Calculations on Ga6PSb5 (space group P3m1) with HSE yield a calculated electronic gap between occupied and empty levels of 0.078 eV.
With r²SCAN, we obtain for a neutral sodium monovacancy (V(Na)) in namansilite (NaMnSi2O6) (simulation box of 40 atoms) a calculated electronic gap between occupied and empty levels of 0.357 eV.
With r2SCAN+SOC, we obtain for titanium incorporated on the tantalum sublattice (Ti(Ta)) (site 2 of 2) in TaNbP2 (space group C2) (11.1% Ti substitution) a calculated electronic gap between occupied and empty levels of 0.000 eV.
With GGA-PBEsol, we obtain for tin incorporated on the phosphorus sublattice (Sn(P)) (site 4 of 5) in In4Al2NP5 (space group Pm) (1/10 substitution) (remark: doubtful: the moment doesn't fit the electron count, so bands are partly filled on this k-mesh) a calculated electronic gap between occupied and empty levels of 0.000 eV.
With r²SCAN, we obtain for a neutral nitrogen monovacancy (V(N)) (site 1 of 3) in In4N3As (space group P3m1) (simulation box of 32 atoms) a calculated electronic gap between occupied and empty levels of 0.000 eV.
Calculations on tellurium incorporated on the arsenic sublattice (Te(As)) in chalcopyrite cadmium tin diarsenide (space group I-42d) (1/20 substitution) with LDA yield a calculated electronic gap between occupied and empty levels of 0.000 eV.
Calculations on oxygen incorporated on the fluorine sublattice (O(F)) (next to 2 Cd) in Rb2MgCdF6 (space group P4/mmm) (1/18 substitution) with r2SCANh yield a calculated electronic gap between occupied and empty levels of 2.740 eV, a total magnetization of the cell of 1 Bohr magnetons and a largest on-site spin moment of 0.889 Bohr magnetons.
With r²SCAN, we obtain for tin incorporated on the antimony sublattice (Sn(Sb)) in Ba3Sb2P (space group P-62m) (25% Sn substitution) a calculated electronic gap between occupied and empty levels of 0.000 eV.
With r²SCAN, we obtain for bismuth incorporated on the sulfur sublattice (Bi(S)) (next to 1 Co and 3 Cr) in Cr4CoGaS8 (space group F-43m) (1/32 substitution) a calculated electronic gap between occupied and empty levels of 0.000 eV.
With MS1, we obtain for potassium incorporated on the barium sublattice (K(Ba)) (site 3 of 3) in Ba5Pd2Sn (space group Fmmm) (1/20 substitution) a calculated electronic gap between occupied and empty levels of 0.000 eV.
Calculations on iridium incorporated on the silicon sublattice (Ir(Si)) in epsilon-iron monosilicide (12.5% Ir substitution) with HSE (remark: doubtful: the moment doesn't fit the electron count, so bands are partly filled on this k-mesh) yield a calculated electronic gap between occupied and empty levels of 0.000 eV, a total magnetization of the cell of 15.74 Bohr magnetons and a largest on-site spin moment of 2.560 Bohr magnetons.
With HSE, we obtain for ruthenium incorporated on the tantalum sublattice (Ru(Ta)) (6-fold site) in LiSrHTa2O7 (space group Ama2) (25% Ru substitution) a calculated electronic gap between occupied and empty levels of 1.088 eV and a total magnetization of the cell of 3 Bohr magnetons.